cobalt monosulfide (P4/nmm, no. 129); PBEsol (remark: the magnetic order is undecided); net magnetization: 0.0 μ_B/atom
WRbO$_{3}$ (Pm$\bar{3}$m, no. 221); r2SCAN; net magnetization: 0.0 μ_B/atom
CsSbS2 (C2/c); r2SCAN+rVV10; static dielectric constant ε$_{0}$: 13
ClI₂Ir (No. 2); r2SCAN, of the electrons alone; optical birefringence: 0.471; optical index n: 2.514
CaRhGeH (P4/nmm); r2SCAN; calculated density: 5.57 g/cm³; formation energy with respect to competing phases: 25 meV/atom; atomization energy per atom: 4.20 eV per atom; N(E$_{F}$): 0.19 per eV per atom
RbSrBiO3 (P3); r2SCAN; net magnetization: 0.0 μ_B/atom
CuPdLi$_{5}$Si$_{2}$ (P3m1, no. 156); r2SCAN; V/N: 14 Å³ per atom
PtPr (Cmcm, no. 63); r2SCAN+rVV10 (remark: 4f moments left out); net magnetization: 0.0 μ_B/atom
lithium fluoroborate (Pmn2$_{1}$, no. 31); r2SCAN; net magnetization: 0.0 μ_B/atom
Na3Ir4As4 (I-43m); r2SCAN; net magnetization: 0.0 μ_B/atom
Bi$_{2}$Au$_{3}$Na$_{3}$ (P$\bar{3}$m1, no. 164); r2SCAN; calculated density: 7.38 g/cm³; formation energy with respect to competing phases: 189 meV/atom; atomization energy per atom: 2.44 eV per atom; N(E$_{F}$): 0.14 per eV per atom
Cs$_{2}$AlBO$_{8}$H$_{8}$ (P$\bar{4}$, no. 81); DD-RSH-CAM with spin-orbit coupling; calculated bandgap difference (lowest direct − fundamental, DD-RSH-CAM): 0.25 eV
ZnBaRaN$_{2}$ (P4/mmm, no. 123); r2SCAN+rVV10; G: 23 GPa; modulus of elasticity: 62 GPa
Ruddlesden-Popper Zr$_{2}$Ba$_{3}$S$_{7}$ (I4/mmm, no. 139); r2SCAN+rVV10; static dielectric constant ε$_{0}$: 50
YHTe (P$\bar{6}$m2, no. 187), temperature: 300, bands: hse06, carriers: holes, doping: 19; strained cells' levels (r2SCAN, without spin-orbit coupling); valence-band deformation potential: 1.8 eV
B₂Rh₃Tm (No. 191); r2SCAN; α$_{V}$/3 at 300 K (r2SCAN, full QHA): 10.9 ×10⁻⁶ K⁻¹; fraction of the positive contribution to thermal expansion canceled by modes with negative Grüneisen parameters at 300 K (r2SCAN): 0.0 %
KZnScTe3 (Cmmm); r2SCAN; V/N: 32 Å³ per atom
Pt$_{3}$PdS$_{4}$ (Fmmm, no. 69), temperature: 300; Boltzmann equation in PET-MAD, on a structure that the potential relaxed and DFT didn't; proportion of lattice thermal conductivity due to interband phonon tunnelling at 300 K (Boltzmann transport, machine-learned interatomic potential): 0.0 %; relative weight of the four-phonon channel in the scattering of phonons that carry heat, from MLIP-based Boltzmann transport at 300 K: 9 %; phonon mean free path at which the normalized cumulative κ$_{L}$ reaches 0.5 (BTE with an MLFF, T = 300 K): 150.5 nm
Na$_{2}$BeN$_{4}$ (P2$_{1}$/c, no. 14); r2SCAN; high-frequency dielectric constant: 3.12; minimum optical vibrational frequency: 31 cm⁻¹; max. Gamma-point phonon frequency (incl. LO/TO splitting): 2197 cm⁻¹
Ti$_{2}$PbCaO$_{6}$ (Pmm2, no. 25); HSE06; calculated minimum direct band gap: 4.19 eV
cotunnite-type calcium chloride; HSE06; calculated band gap E$_{g}$: 6.7 eV [observed: CaCl2 (Pnnm): band gap 10.5 eV (single crystal, XPS and quantum yield)]
InSCl (Pmmn); r2SCAN+rVV10; vertical energy spacing from the valence band edge to the next band below: 0.96 eV; minimum energy separation to the next conduction band for states near the CBM: 0.03 eV; minimum energy spacing between the highest and second-highest valence bands near the band edge: 0.77 eV; average in-plane hole effective mass: 0.59 m_e
GeHCl$_{3}$ (P6$_{3}$, no. 173); r2SCAN; V$_{zz}$(Cl): 24.62 10²¹ V/m²; Cl quadrupolar asymmetry parameter η$_{Q}$: 0.06; NQR frequency ν(³⁵Cl): 24.34 MHz; ³⁵Cl NQCC: 48.64 MHz
bismuth metasilicate (Aem2, no. 39); HSE06; calculated minimum direct band gap: 3.70 eV